Simulation summary

According to PBEsol ΔSCF on r2SCAN+rVV10 geometries, an O atom (in ClH2NOV; bonded to V; accepting 2 H bonds from O) of the adsorbed product of the step O-VOCl2* + NH3 → O-VOCl(NH2)* + HCl (earlier: VOCl3 binds at O-H and loses Cl as HCl) on hydroxylated α-cristobalite SiO$_2$(101) (single silanols, 4.9 OH/nm²) (coverage 0.61 per nm²) (remark: not checked against measurements; the product may have lower forms) has an O 1s core-level shift (CLS) from the line of O bound to V in gas-phase VOCl$_3$ of -1.11 eV.